Formula & Space group & Case & Theory & Remark & Result \\
\hline
interstitial H near the interface of GeO2 on Ge(111) & - & 2.2 Å into the amorphous GeO2 from interface 1, bonded to 1 O at charge +1, bonded to 1 O at charge -1 & HSE06 & one site in one model; the H stays a proton, with its electrons on the stack's own atoms & M$_{tot}$ (spin) for charge state -1 0.00 μ_B; shortest bond length of the H atom, to O, charge state -1 0.968 angstrom; q$_{IAO}$(H), charge state -1 0.40 e \\
GaSb & No. 216 & Sb recoil, PKA coordinated by 4 Ga, 144-atom supercell, 0 K, recoil direction [1 0.08 0.09], 55° from the direction to a bonded neighbor, impact parameter 1.6 Å with the Ga atom 4.8 Å ahead, single trajectory, PKA energy 13.1 eV & r2SCAN & not checked against measurements & maximum potential energy along the trajectory relative to the perfect crystal 10.95 eV \\
AlClI$_{3}$* → AlI$_{3}$* + Cl* on D0₂₃-ZrAl$_{3}$(110), Al-terminated & - & - & harmonic transition-state theory on r2SCAN+rVV10//rev-vdW-DF2 & the same calculation in rev-vdW-DF2 missed its lab check on barriers; an earlier saddle may be higher & 200 °C forward rate constant, log10(k/s⁻¹) 4.1; 300 °C forward rate constant, log10(k/s⁻¹) 5.6; 400 °C forward rate constant, log10(k/s⁻¹) 6.6; log10 of the reverse rate coefficient in s⁻¹ per surface site at 300 °C, for unit coverages of the reacting species -4.0 \\
C dangling bond (backed by three Si) with added H near the interface of nitrided SiO2 on 4H-SiC(11-20) & - & depth 0.8 Å in 4H-SiC, interface 1 & r2SCAN & one site in one model; shallow levels aren't counted; a lower structure may be missing & equilibrium defect charge for any Fermi-level position in the band gap of 4H-SiC 0.00 e \\
gas-phase dissociative ionization e⁻ + Hf(SiCl3)(NMe2)3 → Hf(SiCl3)(NMe2)2 + NMe2⁺ (rearranged) + 2 e⁻ & - & - & r2SCAN-D4//ωB97X-D3(BJ) & not checked against measurements & thermodynamic threshold (T = 0 K) 10.24 eV \\
GaN(0001) with 0.75 ML Cl (relative to top-layer Ga) & - & etch step *GaCl + *N + HF(g) + HF(g) → *GaCl-F + *N-H + HF(g), where F is shared with Ga and Ga (HF splitting its H-F bond over GaCl and N, with a second HF as the proton's relay), 1.05 nm² cell, N site starting with 1.93, 1.94, 1.95 and 1.98 Å bonds to Ga & r2SCAN+rVV10 & other bonds change too; the polar slab has an unscreened field & ΔZPE of co-adsorption of both reactants, pre-reaction 0.08 eV \\
interstitial Cu in the Si$_{4}$O$_{5}$N$_{2}$/Si(001) interface region & - & 0.0 Å into the Si from interface 2, bonded to 1 H + 1 N + 1 O + 2 Si at charge +1, Fermi level at the VBM of Si, against fcc Cu & HSE06 & one site in one model; a hybrid's energy for a metal is a doubtful reference; not checked against measurements & formation energy of the +1 charge state 0.85 eV \\
RhAl & No. 221 & lithium substitutional on rhodium & r2SCAN & - & Li Bader charge 0.82 e; Li site moment, m(Li) 0 μ_B; V$_{rel}$ 0.3 Å^3; minimum Li-Al distance 2.57 angstrom; minimum Li-Rh distance 2.98 angstrom \\
Cl-terminated α-cristobalite SiO$_{2}$(101) (4.9 Cl nm⁻²) & - & etch step (*O)3SiCl + HCl(g) → (*O)2SiCl2 + *OH (HCl breaking the Si-O back bond), A$_{cell}$ = 1.63 nm² & r2SCAN+rVV10 & this method missed its lab check on barriers & ΔE‡ relative to the adsorbed reactants 1.61 eV; ΔE‡ measured from the separated reactants 1.42 eV; reverse barrier 0.63 eV; overall activation barrier ΔE‡ (largest uphill difference between any state and a subsequent one) 1.61 eV \\
non-crystalline In-Zn oxide of metal composition In:Zn = 1:5 & - & O atom (of those within 4 Å) whose 1s level changes most at an O vacancy (charge +2) & r2SCAN with half a core hole & such values missed their lab check; a learned potential made the glass; some sites aren't minima in HSE06; some sites include a lasting rearrangement of the glass & center of gravity of the O K-edge absorption between 528 and 548 eV, averaged over the 11 sites with 1 In and 3 Zn nearest neighbors (1 eV broadening, calibrated against the experimental ZnO peak) 538.64 eV; O K-edge XAS centroid (528–548 eV, 1 eV broadening, calibrated to the measured ZnO peak, averaged over the 9 O sites bonded to 4 Zn) 538.78 eV; mean shift of the O K-edge absorption onset relative to the same atom in the defect-free structure (25 sites) -0.20 eV; edge-onset shift ΔE in the O K-edge absorption spectrum versus the same atom in the defect-free host, lowest of 25 sites -2.14 eV; shift of the O K-edge absorption threshold with respect to the same atom in the absence of the defect, maximum across 25 sites 0.50 eV; 1σ scatter of the energy shift of the O K-edge XAS onset over 25 sites 0.51 eV \\
GaAs & No. 216 & substitutional Ga on the As site at the As core of a Lomer dislocation, Burgers vector 1/2⟨110⟩, line along ⟨110⟩, glide plane (001), core structure: 5/7 ring, one defect per 16.0 Å of line & HSE06 on r2SCAN geometries & the same calculation in r2SCAN missed its lab check in Si; may be much too strong, as the cell's other dislocations add to the shear; includes the potential of a charged line, which depends on the cell; the crystal between the cell's cores is strongly sheared & binding energy to the dislocation (positive = attractive) at a Fermi level 0.28 eV above the VBM 1.08 eV; binding energy to the dislocation (positive = attractive) at a Fermi level 0.69 eV above the VBM 1.54 eV \\
Al$_{0.25}$Ga$_{0.75}$N with SiO$_{2}$ films on its polar faces & - & Ga atom (bonded to 3 N at 2.17 to 2.27 Å; 0.0 Å from the defect's centre; 0.2 Å into the Al0.25Ga0.75N from the interface at the metal face (0001) of Al0.25Ga0.75N) at a Ga dangling bond (backed by three N) (charge -1; 0.2 Å into the Al0.25Ga0.75N from the interface at the metal face (0001) of Al0.25Ga0.75N) in a stack & HSE06 ΔSCF & atoms' shifts narrowly missed their lab check; one small model of the interface & Ga 2p core-level shift (CLS) referenced to the same atom in the defect-free cell -1.50 eV \\
aqueous cleavage of the B-N bond of B(NH$_{2}$)(OH)-NHB(NH$_{2}$)$_{2}$ (a cluster model of boron nitride) by water, assisted by H$_{3}$PO$_{4}$ & - & 3 additional explicit H₂O, etchant at 1 mol L⁻¹, associative reaction path & ωB97M-V/C-PCM//B3LYP-D4 & this method missed its lab check & free energy of the product complex with respect to the isolated reactants at 25 °C -45.4 kJ mol⁻¹ \\
non-crystalline In-Ga oxide of metal composition In:Ga = 1:5 & - & O atom (bonded to 3 Ga; 2.72 Å from the defect) at an O vacancy with one H 2.9 Å away (charge -1; as H on metal; the missing O was bonded to 4 Ga; the metals nearest to the vacant site are Ga at 1.4 Å, Ga at 1.5 Å, Ga at 2.4 Å, Ga at 3.5 Å and Ga at 3.8 Å) & r2SCAN & such values missed their lab check; a learned potential made the glass; metals trap two of the electrons, and in HSE06 such forms are almost never as stable as charge +1 & ¹⁷O QCC (C_Q) 5.94 MHz; η (EFG) 0.35 \\
CH$_{3}$F* dissociation to CH$_{3}$* + F* over Si-terminated HfSi(210) (lattice constants b < c < a) & - & - & RPBE//rev-vdW-DF2 & not checked against measurements & Δ$_{r}$E for separately adsorbed species -1.58 eV \\
Hf(HF)NF3 adsorbed on Hf/N-terminated HfN(100) & - & - & rev-vdW-DF2 & this method missed its lab check & E$_{f}$ (vs. Hf(s), HF(g), NH$_{3}$(g), H$_{2}$(g)) -9.07 eV \\